NaAg5In (I-4m2) by r2SCAN → mass density 8.10 g/cc, formation energy ΔEcp relative to the most competing phases 16 meV atom⁻¹, cohesive energy (E_coh) 2.61 eV per atom, Fermi-level density of states 0.23 per eV per atom
Na3GdI3Br3 (Cm) by r²SCAN+rVV10 → mass density 4.14 g/cc, formation energy ΔEcp relative to the most competing phases 25 meV atom⁻¹, cohesive energy (E_coh) 3.35 eV per atom
Mg8Zr (I4/mmm) by r²SCAN+rVV10 → mass density 2.38 g/cc, formation energy ΔEcp relative to the most competing phases 50 meV atom⁻¹, cohesive energy (E_coh) 2.23 eV per atom, Fermi-level density of states 0.54 per eV per atom
Heusler Pd2MnSb by r2SCAN → mass density 9.69 g/cc, formation energy ΔEcp relative to the most competing phases 40 meV atom⁻¹, cohesive energy (E_coh) 3.94 eV per atom, Fermi-level density of states 0.32 per eV per atom
V6CoNi (Pm-3) by r2SCAN → mass density 7.11 g/cc, formation energy ΔEcp relative to the most competing phases 3 meV atom⁻¹, cohesive energy (E_coh) 4.84 eV per atom, Fermi-level density of states 0.98 per eV per atom
V3Cr3Ge2 (R32) by r2SCAN → mass density 7.51 g/cc, formation energy ΔEcp relative to the most competing phases 41 meV atom⁻¹, cohesive energy (E_coh) 4.24 eV per atom, Fermi-level density of states 0.44 per eV per atom
Li2BaAu3 (Cmcm) by r²SCAN+rVV10 → mass density 9.51 g/cc, formation energy ΔEcp relative to the most competing phases 19 meV atom⁻¹, cohesive energy (E_coh) 3.40 eV per atom, Fermi-level density of states 0.33 per eV per atom
Dy2ZnS4 (Pnma) by r²SCAN+rVV10 → mass density 5.23 g/cc, formation energy ΔEcp relative to the most competing phases 32 meV atom⁻¹
Li8BiMg48Sc7O64 (I4/mmm) by r2SCAN → mass density 3.79 g/cc, formation energy ΔEcp relative to the most competing phases 38 meV atom⁻¹, cohesive energy (E_coh) 5.36 eV per atom
Cd2TeS (Pmc21) by r²SCAN+rVV10 → mass density 5.41 g/cc, formation energy ΔEcp relative to the most competing phases 25 meV atom⁻¹, cohesive energy (E_coh) 2.67 eV per atom
Cr4Sn3(CPO4)(PO4)7 (Cm) by r²SCAN+U → mass density 3.92 g/cc, formation energy ΔEcp relative to the most competing phases 201 meV atom⁻¹
PdAu2Se (Cmcm) by r2SCAN → mass density 13.00 g/cc, formation energy ΔEcp relative to the most competing phases 193 meV atom⁻¹, cohesive energy (E_coh) 3.35 eV per atom, Fermi-level density of states 0.33 per eV per atom
CoTe (P63/mmc) by r²SCAN+rVV10 → mass density 8.45 g/cc, cohesive energy (E_coh) 3.81 eV per atom, Fermi-level density of states 0.307 per eV per atom [experimental value: density = 8.77 g/cm³ (B8)]
Ti3Sn (Pm-3m), treated as non-magnetic by r²SCAN+rVV10 → mass density 6.13 g/cc, cohesive energy (E_coh) 4.87 eV per atom, Fermi-level density of states 1.01 per eV per atom [experimental value: Ti3Sn (P63/mmc): density = 6 g/cm³]
ullmannite NiSbS by r2SCAN → mass density 6.76 g/cc, formation energy ΔEcp relative to the most competing phases -12 meV atom⁻¹, cohesive energy (E_coh) 3.73 eV per atom, Fermi-level density of states 0.40 per eV per atom [experimental value: density = 6.65 g/cm³ (ullmannite)]
Nb3W(PO4)6 (R3) by r2SCAN → mass density 3.50 g/cc, formation energy ΔEcp relative to the most competing phases 2 meV atom⁻¹, cohesive energy (E_coh) 5.91 eV per atom
MgHgSe2 (I-42d) by r²SCAN+rVV10 → mass density 5.80 g/cc, formation energy ΔEcp relative to the most competing phases 36 meV atom⁻¹, cohesive energy (E_coh) 2.82 eV per atom
Lu4N2S3 (C2/m) by r2SCAN → mass density 7.73 g/cc, formation energy ΔEcp relative to the most competing phases 15 meV atom⁻¹, cohesive energy (E_coh) 6.17 eV per atom
Ba24W6AsBrO48 (Fm-3m), treated as non-magnetic by HSE06 → mass density 6.52 g/cc
Cu2BeSnSe4 (I-4) by r²SCAN+rVV10 → mass density 5.57 g/cc, formation energy ΔEcp relative to the most competing phases 19 meV atom⁻¹, cohesive energy (E_coh) 3.78 eV per atom
tetragonal scheelite BiVO4 (I41/a) by r²SCAN+rVV10 → mass density 7.13 g/cc, formation energy ΔEcp relative to the most competing phases -72 meV atom⁻¹, cohesive energy (E_coh) 5.32 eV per atom [experimental value: BiVO4 (pucherite, Pbcn): density = 6.63 g/cm³ (calculated from unit cell, X-ray)]
YZr4N6 (C2/m) by r²SCAN+rVV10 → mass density 6.10 g/cc, formation energy ΔEcp relative to the most competing phases 128 meV atom⁻¹, cohesive energy (E_coh) 7.05 eV per atom, Fermi-level density of states 0.18 per eV per atom
Rb16K7MgRh8Cl48 (Cm) by HSEsol → mass density 2.78 g/cc, formation energy ΔEcp relative to the most competing phases 18 meV atom⁻¹
CsFeCl4 (Pnma) by r²SCAN+U+rVV10 → mass density 2.90 g/cc, formation energy ΔEcp relative to the most competing phases 9 meV atom⁻¹ [experimental value: density = 2.74 g/cm³ (BaSO4 type, single crystal)]
InGa32Al15O72 (P3) by r2SCAN → mass density 5.78 g/cc, formation energy ΔEcp relative to the most competing phases 27 meV atom⁻¹, cohesive energy (E_coh) 5.37 eV per atom
BeSiAsP (Cc) by r²SCAN+rVV10 → mass density 3.36 g/cc, formation energy ΔEcp relative to the most competing phases 3 meV atom⁻¹, cohesive energy (E_coh) 4.20 eV per atom
SrSbO2Cl (Cmcm) by r²SCAN+rVV10 → mass density 4.99 g/cc, formation energy ΔEcp relative to the most competing phases -63 meV atom⁻¹, cohesive energy (E_coh) 4.74 eV per atom
Mo2GaB (P63/mmc) by r2SCAN → mass density 8.36 g/cc, cohesive energy (E_coh) 5.33 eV per atom, Fermi-level density of states 0.483 per eV per atom
Y3HfIr4 (P4/mmm) by r2SCAN → mass density 13.05 g/cc, formation energy ΔEcp relative to the most competing phases 3 meV atom⁻¹, cohesive energy (E_coh) 6.81 eV per atom, Fermi-level density of states 0.39 per eV per atom
shandite-type Ni3In2Se2 by r²SCAN+rVV10 → mass density 7.94 g/cc, formation energy ΔEcp relative to the most competing phases 0 meV atom⁻¹, cohesive energy (E_coh) 4.01 eV per atom, Fermi-level density of states 0.53 per eV per atom
Hf2GaGe (P21/m) by r2SCAN → mass density 11.43 g/cc, formation energy ΔEcp relative to the most competing phases -16 meV atom⁻¹, cohesive energy (E_coh) 5.60 eV per atom, Fermi-level density of states 0.36 per eV per atom
Hf2Si (P63/mmc) by r2SCAN → mass density 11.71 g/cc, formation energy ΔEcp relative to the most competing phases 299 meV atom⁻¹, cohesive energy (E_coh) 6.29 eV per atom, Fermi-level density of states 0.26 per eV per atom [experimental value: Hf2Si (C16, I4/mcm): density = 11.7 g/cm³ (X-ray density)]